H2 Hf1 Se1 (Pmn2₁) / HSE06 / formation energy: -0.85 eV per atom